Computed values

With SevenNet-0 (machine-learned potential), we obtain for ordered CdS₀.₈Se₀.₂ [#8] a wavenumber of the lowest-lying optical phonon at the Brillouin zone centre (negative if imaginary) of 38.29 1/cm.
Calculations on TaIrRhZn [#119] with r2SCAN yield a phonon-limited in-plane resistivity ρab at 300 K of 33.67 micro-ohm cm, an e-ph resistivity at 300 K (I ∥ c) of 5.050 micro-ohm cm, an electron-phonon coupling strength λ of 0.248 and an electron mean free path at 300 K of 13.99 nm.
Calculations on ordered BaSe₀.₂₅S₀.₅Te₀.₂₅ [#47] with r2SCAN (remark: doubtful) yield a me* of 0.41 m_0.
Calculations on TiNi₂P₂ [#164] with r2SCAN yield a phonon-limited in-plane resistivity ρab at 300 K of 23.19 micro-ohm cm, an e-ph resistivity at 300 K (I ∥ c) of 19.04 micro-ohm cm, an electron-phonon coupling strength λ of 0.534 and an electron mean free path at 300 K of 3.865 nm.
With PBEsol, we obtain for CsMg₃ZnPAs₂ [#25] (remark: doubtful: the cell is unstable against strain in DFT) a bulk modulus of 32 GPa.
With r2SCAN, we obtain for ordered BaSe₀.₇₅Te₀.₂₅ [#139] an a-axis length of 6.767 angstrom, a lattice parameter c of 13.49 angstrom, a density ρ of 4.911 g/cm3 and a ⟨dNN⟩ of 3.332 angstrom.
With HSE06, we obtain for HfW2O8 [C2/m] a calculated Eg of 5.09 eV.
With r2SCAN, we obtain for LaZr₂N₃ [#139] a bulk resistivity × MFP, c direction of 14.00 10⁻¹⁶ Ω m².